{"compound": "Pd2Si", "space_group": "#189", "system": "Sn_i migration", "method": "r²SCAN", "Bader charge of Sn (in the lowest state) [e]": 0.72, "magnetic moment of Sn (in the lowest state) [μB]": 0, "relaxation volume (in the lowest state) [Å³]": 24.8, "shortest Sn-Pd distance (in the lowest state) [Å]": 2.54, "shortest Sn-Si distance (in the lowest state) [Å]": 2.92}
{"compound": "Ti2AlC", "space_group": "#194", "system": "Sn at the Al position", "method": "r²SCAN", "Bader charge of Sn [e]": -1.27, "magnetic moment of Sn [μB]": 0, "relaxation volume [Å³]": 3.7, "shortest Sn-Ti distance [Å]": 2.90, "shortest Sn-Al distance [Å]": 3.14}
{"compound": "IrAl", "space_group": "Pm-3m", "system": "Sn migration by the vacancy mechanism, starting from Sn on Ir's site and a vacancy of Ir, whose lowest pair has Sn moved to Al's site", "method": "r²SCAN", "Bader charge of Sn (at the transition state) [e]": 0.09, "magnetic moment of Sn (at the transition state) [μB]": 0, "relaxation volume (at the transition state) [Å³]": 14.4, "shortest Sn-Ir distance (at the transition state) [Å]": 2.67, "shortest Sn-Al distance (at the transition state) [Å]": 2.67}
{"compound": "TiTaN2", "space_group": "#141", "system": "Sn at the Ta position, ordered phase of the alloy", "method": "r²SCAN", "Bader charge of Sn [e]": 2.19, "magnetic moment of Sn [μB]": 0, "relaxation volume [Å³]": 5.1, "shortest Sn-N distance [Å]": 2.15}
{"compound": "clean (111) surface of aluminum", "system": "Sn atom (bonded to 2 N, and to Al of the surface) of intact adsorbed Sn(NMe2)4, adsorbate coverage of 0.91 per nm²", "method": "r2SCAN on r2SCAN+rVV10 geometries", "remark": "partly dissociated, with a bond stretched by over 18%; at best metastable, as a reacted form is lower", "Bader charge of Sn (ground state) [e]": 1.23, "Bader charge of Sn (with the core hole, counting its charge) [e]": 1.33, "adsorbate's gain of Bader electrons with the core hole (which overstates the charge transfer)": 0.80}